{"formula": "Sc2Br5Cl", "sg": "Cm", "xc": "HSE06", "computed least direct gap [eV]": 4.17}
{"formula": "zirconium tantalum carbide ZrTa2C2", "sg": "R-3m, rhombohedral", "xc": "GGA-PBEsol", "resistivity at 300 K [μΩ cm]": 14.5}
{"formula": "Ag2CdTeI2", "sg": "Imm2", "xc": "a fit to the RPA's screening (on r2SCAN's bands)", "inverse range of the screening [Å⁻¹]": 1.15}
{"formula": "nickel cobalt fluoride NiCoF4", "sg": "Cmmm, orthorhombic", "xc": "r2SCAN+U", "volume [Å³ per atom]": 11.4}
{"formula": "chalcopyrite-type CuPN2", "xc": "HSE06", "volume [Å³ per atom]": 9.6}
{"formula": "vanadium gallium carbide V3GaC2", "sg": "P63/mmc, hexagonal", "xc": "r2SCAN, for the best-conducting or the mean polarisation", "remark": "above a zero of ε1 at 1.06 eV that is too damped to count", "energy of the lowest plasmon for the best-conducting or the mean polarisation [eV]": 13.34}
{"formula": "NbSe2Cl2", "sg": "P-1, triclinic", "xc": "r2SCAN+rVV10", "remark": "without LO-TO splitting", "top optical phonon [cm⁻¹]": 353}
{"formula": "zirconium titanium nitride Zr2TiN4", "sg": "R-3m, rhombohedral", "xc": "HSE06", "computed least direct gap [eV]": 0.69}